Q: What does r²SCAN+rVV10 give for the reaction Se-Se + HF → Se-F + H-Se of one molecule with one Se-Se bond in amorphous As2Se3 (at one 2.35 Å bond picked for a low transition state, with the attacked Se bonded to 1 Se and 1 As, and the leaving Se to 1 Se and 1 As at an angle of 92° to the bond) (remark: this method missed its lab check on reaction energies; a learned potential made the glass; the attacked bond doesn't fully break)?
A: The free energy of reaction (each gas at 1 bar, 25 °C) is 1.46 eV, the free energy of reaction (each gas at 1 bar, 400 °C) is 1.97 eV and the free energy of reaction (each gas at 1 bar, 900 °C) is 2.62 eV.